Formula  Space group  System  Theory  Calculated E_gap [eV]
RbInTe2  I4/mcm  -  DFT (LDA)  0.95
In2Ga2NSb3  P3m1  [11-20]–[0001] shear strain: +1.2%  hybrid DFT (HSE06)  0.00
CaLaAl2Si2  C2/m  -  hybrid DFT (HSE06)  0.00
ordered Mg0.25Cd0.75Te0.75S0.25  Cm  -  MS1  1.43